Computed values

- Co substituting for Ni at the Σ7 (321)[-111] symmetric tilt grain boundary in CsCl-type NiAl, 1.09 solute atoms per nm²: LDA + Landauer transport (remark: the same calculation in r2SCAN missed its lab check on pure metals' clean boundaries; what a magnetic solute adds depends strongly on the functional; the functionals differ on the solute's moment; may not be converged; its magnetic state is unsure) spin-up RA product 1.51 fΩ m², AR_↓ 1.51 fΩ m²